Simulation summary

Q: What does PET-MAD-S 1.6 (machine-learned potential) give for Tl2H2I3Br in Fmm2 (-0.5% biaxial strain in the (001) plane)?
A: The average volume per atom is 32.2 Å3/atom.

Experiment gives unstrained SrO (phase not stated) a smallest direct gap of 5.79 eV (2 K, at X).
Task: estimate the HSE06 result for SrO (strontium oxide) in F-43m, #216 (using the BaO cell parameters).
Answer: computed lowest direct band-gap energy E_dir 3.785 eV

Task: estimate the rVV10 result for ordered In1.5Al0.5S3 in Cm, #8 (shear strain of +2.4% between the [100] and [010] directions) (remark: doubtful: the cells may differ in a second way, such as a distortion that only some of them made, so their differences needn't come from the stated change).
Answer: lowest zone-centre optic mode frequency (negative when imaginary) 19.28 cm⁻¹

Task: estimate the LDA+U result for RuP4 (ruthenium tetraphosphide) in C222_1, #20.
Answer: incompressibility 170 GPa